{"compound": "Pd4MgSr2Ge3", "space_group": "P-4m2", "method": "r²SCAN", "states at the Fermi level [per eV per atom]": 0.52}
{"compound": "Ga8CoMg2", "space_group": "P4/mmm", "method": "r²SCAN", "states at the Fermi level [per eV per atom]": 0.35}
{"compound": "Y2Mo4Si3C3", "space_group": "C2/c", "method": "r²SCAN", "states at the Fermi level [per eV per atom]": 0.37}
{"compound": "SnGa2Au4Sr", "space_group": "R-3m", "method": "r²SCAN", "states at the Fermi level [per eV per atom]": 0.28}
{"compound": "NiScLaP2", "space_group": "P63mc", "method": "r²SCAN", "states at the Fermi level [per eV per atom]": 0.029}
{"compound": "Sn2CoY3", "space_group": "Pnma", "method": "r²SCAN", "states at the Fermi level [per eV per atom]": 0.53}
{"compound": "ZnAu2AgSc4", "space_group": "R-3m", "method": "r²SCAN", "states at the Fermi level [per eV per atom]": 0.62}
{"compound": "TaCoSi", "space_group": "Pnma", "method": "r²SCAN", "states at the Fermi level [per eV per atom]": 0.22}
{"compound": "Sn3Zn6Sc2", "space_group": "P-62m", "method": "r²SCAN", "states at the Fermi level [per eV per atom]": 0.22}
{"compound": "Mn2FeAl3", "space_group": "P4/mmm", "method": "r²SCAN", "states at the Fermi level [per eV per atom]": 0.48}
{"compound": "Cu12As4S13", "space_group": "I-43m", "method": "r²SCAN", "states at the Fermi level [per eV per atom]": 0.60}
{"compound": "Ba3Al2Sb4", "space_group": "C2/m", "method": "r2SCAN+rVV10", "states at the Fermi level [per eV per atom]": 0.040}
{"compound": "Rh3Zr5", "space_group": "P63/mcm", "method": "r²SCAN", "states at the Fermi level [per eV per atom]": 0.84}
{"compound": "Al3MoV12", "space_group": "Pmmm", "method": "r²SCAN", "states at the Fermi level [per eV per atom]": 1.17}
{"compound": "ordered Ni3Sb0.5As0.5", "space_group": "P4/mmm", "method": "r²SCAN", "states at the Fermi level [per eV per atom]": 0.88}
{"compound": "Mn4Co3Rh", "space_group": "I4/mmm", "method": "r²SCAN", "states at the Fermi level [per eV per atom]": 0.66}